First-principles data

Crystal; Space group; Case; Theory; Quadrupole coupling eQVzz/h of ²⁵Mg [MHz]; Net spin on the atom (in its Voronoi cell) [electrons]
MgO; Fm-3m; Tc on Mg's site, charge +1, spin 1, about D4h symmetry, nucleus: Mg with 6 O at 2.07 to 2.14 Å, 3.02 Å from the atom with the most spin, mean of 8 alike; PBEsol on HSE06 geometries; -1.41; 0.004